1. tetragonal Rh2TaTi5 [I4/mmm, No. 139]: r²SCAN ρλ figure of merit along the worst transport axis 17.2 ×10⁻¹⁶ Ω m²
2. orthorhombic Al8Ir2Mn [Immm, No. 71]: r²SCAN ρλ figure of merit along the worst transport axis 109 ×10⁻¹⁶ Ω m²
3. monoclinic NiCoZr4As2 [Pm, No. 6]: r²SCAN ρλ figure of merit along the worst transport axis 39.5 ×10⁻¹⁶ Ω m²
4. orthorhombic AlZn2Pt2RhZr3 [Amm2, No. 38]: r²SCAN ρλ figure of merit along the worst transport axis 22.8 ×10⁻¹⁶ Ω m²
5. orthorhombic Au5Hf [Cmmm, No. 65]: r²SCAN ρλ figure of merit along the worst transport axis 18.3 ×10⁻¹⁶ Ω m²
6. tetragonal AgPt9Sc2 [P4/mmm, No. 123]: r²SCAN ρλ figure of merit along the worst transport axis 13.6 ×10⁻¹⁶ Ω m²
7. monoclinic Bi3InMgLa [P2_1/m, No. 11]: r²SCAN+rVV10 ρλ figure of merit along the worst transport axis 139 ×10⁻¹⁶ Ω m²
8. NbPt14Zn [P4/mmm]: r²SCAN ρλ figure of merit along the worst transport axis 10.5 ×10⁻¹⁶ Ω m²
9. Mg3In4Bi5 [C2/m]: r²SCAN+rVV10 ρλ figure of merit along the worst transport axis 34.6 ×10⁻¹⁶ Ω m²
10. monoclinic ordered MgCuSb0.5As0.5 [Pm, No. 6]: r²SCAN ρλ figure of merit along the worst transport axis 143 ×10⁻¹⁶ Ω m²
11. orthorhombic Al5Mg7Ca [Imm2, No. 44]: r²SCAN ρλ figure of merit along the worst transport axis 19.6 ×10⁻¹⁶ Ω m²
12. Ba2Au3Sn4Sb [P-4m2]: r²SCAN ρλ figure of merit along the worst transport axis 97.4 ×10⁻¹⁶ Ω m²
13. hexagonal Sn3IrMg3 [P6_3/mmc, No. 194]: r²SCAN ρλ figure of merit along the worst transport axis 35.2 ×10⁻¹⁶ Ω m²
14. orthorhombic ordered Ta0.25Nb0.75Mo [Pmmm, No. 47]: r²SCAN ρλ figure of merit along the worst transport axis 8.47 ×10⁻¹⁶ Ω m²
15. monoclinic Sn4Cu2Y3 [C2/m, No. 12]: r²SCAN ρλ figure of merit along the worst transport axis 34.8 ×10⁻¹⁶ Ω m²
16. orthorhombic CuPt2Ti [Pmmn, No. 59]: r²SCAN ρλ figure of merit along the worst transport axis 26.0 ×10⁻¹⁶ Ω m²
17. monoclinic PtFe2 [C2/m, No. 12]: r²SCAN ρλ figure of merit along the worst transport axis 14.0 ×10⁻¹⁶ Ω m², spin polarisation of the current 73 %
18. tetragonal ThBiTe [P4/nmm, No. 129]: r²SCAN+rVV10 ρλ figure of merit along the worst transport axis 107 ×10⁻¹⁶ Ω m²
19. orthorhombic Ga5Ag6Ca3 [Pmmn, No. 59]: r²SCAN ρλ figure of merit along the worst transport axis 27.6 ×10⁻¹⁶ Ω m²
20. orthorhombic ordered CaGa1.5Al0.5 [Fmmm, No. 69]: r²SCAN ρλ figure of merit along the worst transport axis 22.4 ×10⁻¹⁶ Ω m²
21. tetragonal GaMoIr2 [P4/mmm, No. 123]: r²SCAN ρλ figure of merit along the worst transport axis 12.0 ×10⁻¹⁶ Ω m²
22. Zr2Ni3Pt3 [Pmmm]: r²SCAN ρλ figure of merit along the worst transport axis 74.7 ×10⁻¹⁶ Ω m²
23. orthorhombic AlEr2Si2 [Immm, No. 71]: r²SCAN ρλ figure of merit along the worst transport axis 25.7 ×10⁻¹⁶ Ω m²
24. rhombohedral InPd8Ba3 [R3m, No. 160]: r²SCAN ρλ figure of merit along the worst transport axis 31.9 ×10⁻¹⁶ Ω m²